DFT results

Task: estimate the r2SCAN+rVV10 result for Ca2CoSi (No. 160).
Answer: calculated band gap 0.00 eV

Q: What does HSE06 give for Na3PaO4 (No. 69)?
A: The calculated band gap is 5.03 eV.

Task: estimate the HSE06 result for Cs3Mo2O8H (No. 12).
Answer: calculated band gap 5.82 eV

Q: What does HSE06 give for ZnCoTi(PO4)3 (R3c)?
A: The calculated band gap is 3.07 eV.

Q: What does r2SCAN+U give for Li3Ni(PO4)2 (No. 12)?
A: The calculated band gap is 0.00 eV.

Q: What does r2SCAN give for CoAlGe (P4/nmm)?
A: The calculated band gap is 0.00 eV.

Q: What does HSE06 give for Li2YUF8 (No. 82)?
A: The calculated band gap is 3.20 eV.

Task: estimate the HSE06 result for Cd3BeTe4 (No. 215).
Answer: calculated band gap 2.10 eV

Task: estimate the HSE06 result for ordered BaI1.5Br0.5 (No. 12).
Answer: calculated band gap 4.81 eV

Task: estimate the r2SCAN result for Li4ZnRuO6 (No. 5).
Answer: calculated band gap 0.00 eV

Task: estimate the HSE06 result for RbGeIO6 (No. 149).
Answer: calculated band gap 4.61 eV

Q: What does HSE06 give for C2H4ONF (No. 2)?
A: The calculated band gap is 6.43 eV.